CdSnGeAsP (space group P1) by r2SCAN → elastic modulus c45 -0.8 GPa, elastic modulus c46 1.8 GPa, elastic modulus c56 0.1 GPa
tetragonal CrIr2Mo (space group P4/mmm) by r2SCAN → unscreened Drude plasma energy 5.66 eV, lowest bare plasma energy over all polarisations 4.78 eV, lowest plasmon energy 12.60 eV, solar absorptance at zero transmittance 34 %, light transmittance τv of a 10 nm layer 11 %, bandwidth of hyperbolic dispersion 0.00 eV
AgMgAlCl6 (space group P-31c) by HSE06 → calculated bandgap 4.66 eV
monoclinic C2STe3Y6 (space group C2/m) by r2SCAN → R at λ = 450 nm 29 %, R at λ = 550 nm 36 %, R at λ = 633 nm 35 %, R at λ = 650 nm 33 %
triclinic CaMg3O10Si3 (space group P-1) by r2SCAN → mean atomic volume 10.6 Å^3/atom
trigonal GaMo2O8Rb (space group P-3m1) by r2SCAN with spin–orbit coupling → r2SCAN gap with SOC 4.47 eV
cubic CrMnV2 (space group F-43m) by r2SCAN → magnetic Curie temperature 1680 K, magnetic ordering temperature in the mean-field approximation 2520 K, θCW -4960 K, magnon bandwidth 679 meV
cubic BiNb3 (space group Pm-3n) by r2SCAN → R at λ = 450 nm 54 %, R at λ = 550 nm 59 %, R at λ = 633 nm 57 %, R at λ = 650 nm 57 %
triclinic O24VZr11 (space group P1) by r2SCAN+U → ∂Eg/∂p -12.2 meV/GPa, calculated bandgap volume deformation potential αV 2.44 eV, inverse volume compressibility 200 GPa
tetragonal S4Y3 (space group I4/mmm) by r2SCAN → real permittivity ε′ at 633 nm 3.7, imaginary part of the dielectric function at 633 nm 0.87
triclinic ClO9ReS2 (space group P-1) by HSE06 → calculated bandgap 4.02 eV
tetragonal BiInPd6 (space group P4/mmm) by r2SCAN → mean atomic volume 16.6 Å^3/atom